According to r2SCAN, intermetallic Mn₃NiPt₁₂ (P4/mmm) has a states at the Fermi level of 0.85 per eV per atom.
According to r2SCAN+rVV10 shifted to the HSE06 gap, Ba₃GaSb₃ (barium gallium antimonide) (Pnma) has a refractive index at 589 nm (along a) of 3.64, a refractive index at 589 nm (along b) of 3.71 and a refractive index at 589 nm (along c) of 3.64.
According to r2SCAN+rVV10, Rb₂CdPuSe₄ (rubidium cadmium plutonium selenide) (P2/m) has an electron density of states mass of 10 m_e, an effective density of conduction states at 300 K of 7.9e+20 per cm³, a distance to the next conduction band of its spin of 0.00 eV, a hole mass of 2.5 m_e, a hole density of states mass of 5.8 m_e and an effective density of valence states at 300 K of 3.5e+20 per cm³.
At the r2SCAN level, intermetallic ScIr₄ZnGa₂ (P4/mmm) shows a colour CIELAB (L*) of 74, a colour CIELAB (a*) of -2, a colour CIELAB (b*) of -5 and a colour CIELAB (C*) of 5.